Calculated properties

Compound & Space group & Method & Computed band gap [eV] \\
\hline
Ca3HfZrO7 & I4mm & r2SCAN & 3.77 \\